First-principles data

We ran r²SCAN+U on Fr2NaVF6 [C2/m] and found that its V–F nearest-neighbor distance is 1.94 Å, its Na–F nearest-neighbor distance is 2.30 Å and its Fr–F nearest-neighbor distance is 3.17 Å.
When Hf6Cr5Si7 [Pnma] is calculated with r2SCAN meta-GGA, the Cr–Si nearest-neighbor distance is 2.38 Å and the Hf–Si nearest-neighbor distance is 2.64 Å.
We ran r²SCAN+rVV10 on Ce3Rb4SbSe8 [No. 166] and found that its Sb–Se nearest-neighbor distance is 2.93 Å, its Ce–Se nearest-neighbor distance is 2.98 Å and its Rb–Se nearest-neighbor distance is 3.43 Å.
When SnAl4Zn3Sr2 [No. 115] is calculated with r2SCAN meta-GGA, the Zn–Al nearest-neighbor distance is 2.54 Å, the Al–Sn nearest-neighbor distance is 2.75 Å and the Sr–Zn nearest-neighbor distance is 3.33 Å.
When Ir2NiF8 [No. 12] is calculated with r²SCAN+U, the Ir–F nearest-neighbor distance is 1.95 Å and the Ni–F nearest-neighbor distance is 2.03 Å.
When Ir5MoV4 [No. 123] is calculated with r2SCAN meta-GGA, the V–Ir nearest-neighbor distance is 2.65 Å and the shortest Mo–Mo bond length is 2.76 Å.
We ran r²SCAN+rVV10 on AuTlCl2 [No. 166] and found that its Au–Cl nearest-neighbor distance is 2.27 Å and its Tl–Cl nearest-neighbor distance is 3.11 Å.
We ran r²SCAN+rVV10 on PdAgBr3 [No. 2] and found that its Pd–Br nearest-neighbor distance is 2.45 Å and its Ag–Br nearest-neighbor distance is 2.70 Å.
We ran r²SCAN+rVV10 on C4H9N3O6 [No. 1] and found that its H–N nearest-neighbor distance is 1.01 Å, its H–O nearest-neighbor distance is 1.03 Å, its C–H nearest-neighbor distance is 1.09 Å, its C–O nearest-neighbor distance is 1.22 Å and its O–N nearest-neighbor distance is 1.24 Å.
When Ga2Co3Nb2 [No. 160] is calculated with r2SCAN meta-GGA, the Nb–Co nearest-neighbor distance is 2.46 Å and the Co–Ga nearest-neighbor distance is 2.47 Å.
When PuK2CsF6 [No. 146] is calculated with r²SCAN+U, the Pu–F nearest-neighbor distance is 2.30 Å, the K–F nearest-neighbor distance is 2.57 Å and the Cs–F nearest-neighbor distance is 2.89 Å.
We ran r²SCAN+rVV10 on CaAs2S4 [No. 1] and found that its As–S nearest-neighbor distance is 2.16 Å and its Ca–S nearest-neighbor distance is 2.80 Å.
When GaPt6Mg [No. 123] is calculated with r2SCAN meta-GGA, the Pt–Ga nearest-neighbor distance is 2.75 Å, the shortest Pt–Pt bond length is 2.75 Å and the Mg–Pt nearest-neighbor distance is 2.77 Å.
We ran r2SCAN meta-GGA on In2IrLa4 [No. 12] and found that its La–Ir nearest-neighbor distance is 2.76 Å and its shortest In–In bond length is 3.04 Å.
When Au6K4S5 [No. 190] is calculated with r²SCAN+rVV10, the Au–S nearest-neighbor distance is 2.31 Å and the K–S nearest-neighbor distance is 3.14 Å.
We ran r2SCAN meta-GGA on CaSc2TiO6 [R3] and found that its Ti–O nearest-neighbor distance is 1.93 Å, its Sc–O nearest-neighbor distance is 2.02 Å and its Ca–O nearest-neighbor distance is 2.24 Å.